HSEsol run on VZn2CdGa3 [C2/m, #12] (remark: doubtful: the cell and its end members may not have kept one structure) finished: energy of mixing from VZn3Ga3 and VCd3Ga3 in the R-3m structure = 12.88 meV/atom